Calculated properties

Q: What does DFT-PBE give for cubic ordered CdTe0.75Se0.25 (space group P-43m) (remark: doubtful: it includes the strain energy of another functional's geometry)?
A: The energy of mixing from CdTe and CdSe in the F-43m structure is 10.13 meV/atom.

Q: What does PBE+D3(BJ) give for Cd2TeSe (space group P-4m2) (remark: doubtful: it includes the strain energy of another functional's geometry)?
A: The energy of mixing from CdTe and CdSe in the F-43m structure is 12.54 meV/atom.